Simulation summary

| Crystal | Case | Theory | Remark | Mean length of the stretching bonds [Å] |
|---|---|---|---|---|
| (101̄0) face of AlN whose topmost Al atoms each carry one NH₂ and whose topmost N atoms each carry one H | band of the Hf-N stretch of N bonded to two C and Hf (mixed with the rock of CH3 bonded to N; 2 modes per cell) at the reacting site after the step N-H* + Hf(NMe2)4 → N-Hf(NMe2)3* + HNMe2, 0.9 nm² per periodic cell | rev-vdW-DF2 | the product may have lower forms | 2.065 |